Simulation summary

Compound, Case, Functional, Remark, Harmonic frequency ω [cm-1], Harmonic wavenumber after deuteration (H → D) [cm-1]
amorphous SiO2 with a surface OH density of 4.1 nm⁻², "band of the rock of CH2 bonded to C and N (mixed with the rock of CH3 bonded to C; one mode per cell) at the reacting site after the step O-H* + (O)2Hf(NEtMe)2* → (O)3Hf(NEtMe)* + HNEtMe (earlier: Hf(NEtMe)4 binds at O-H and loses NEtMe as HNEtMe, then the grafted group loses NEtMe as HNEtMe to another O-H), 1.5 nm² cell", r2SCAN+rVV10, "such values missed their lab check in r2SCAN+rVV10; one small patch, and a learned potential made the glass; the product may have lower forms", 794, 590